{"compound": "KLiTe", "space_group": "P4/nmm", "system": "at 2 GPa", "method": "vdW-DF-C09", "remark": "doubtful", "hole mass (harmonic mean over directions) [m_e]": 0.603}
{"compound": "CuAu-type In0.5Ga0.5P", "system": "biaxially strained by +1% in the (001) plane", "method": "PBE", "hole mass (harmonic mean over directions) [m_e]": 0.167}
{"compound": "AlAs", "system": "uniaxial [001] strain of -1%", "method": "r2SCAN", "hole mass (harmonic mean over directions) [m_e]": 0.269, "energy relative to the unstrained cell [meV/atom]": 0.590, "uniaxial stress, positive in tension [GPa]": -0.799}
{"compound": "dolomite CaMgC2O6", "system": "biaxially strained by -2% in the (0001) plane", "method": "r2SCAN", "remark": "doubtful", "hole mass (harmonic mean over directions) [m_e]": 3.890}
{"compound": "antifluorite Na2O", "method": "PBEsol", "remark": "doubtful", "hole mass (harmonic mean over directions) [m_e]": 4.733}
{"compound": "antifluorite Na2Se", "space_group": "Fm-3m", "system": "pressure: 2 GPa", "method": "PBE", "hole mass (harmonic mean over directions) [m_e]": 0.763}
{"compound": "InAl2P2As", "space_group": "P3m1", "method": "PBEsol", "hole mass (harmonic mean over directions) [m_e]": 0.251, "shear modulus (Hill average) [GPa]": 38.49, "Young's modulus (Hill average) [GPa]": 98.53, "elastic constant C11 [GPa]": 133.1, "elastic constant C12 [GPa]": 49.03}
{"compound": "ZnTe", "space_group": "F-43m", "system": "+0.5% biaxial strain in the (001) plane", "method": "LDA", "hole mass (harmonic mean over directions) [m_e]": 0.178, "energy relative to the unstrained cell [meV/atom]": 0.299, "mean in-plane stress, positive in tension [GPa]": 0.356, "experiment": "unstrained ZnTe (zincblende, F-43m): hole mass = 0.65 m_e (300 K)"}
{"compound": "ringwoodite (Mg2SiO4)", "system": "pressure: 7.5 GPa", "method": "BLYP", "remark": "doubtful", "hole mass (harmonic mean over directions) [m_e]": 2.993}
{"compound": "rock-salt SrSe", "space_group": "Fm-3m", "method": "rSCAN", "hole mass (harmonic mean over directions) [m_e]": 0.462}
{"compound": "InP", "system": "biaxially strained by +0.75% in the (001) plane", "method": "vdW-DF-C09", "hole mass (harmonic mean over directions) [m_e]": 0.089, "energy relative to the unstrained cell [meV/atom]": 0.773, "mean in-plane stress, positive in tension [GPa]": 0.622, "experiment": "unstrained InP (sphalerite, F-43m): hole mass = 0.4 m_e"}
{"compound": "KCl", "method": "r²SCAN+D4", "hole mass (harmonic mean over directions) [m_e]": 1.700}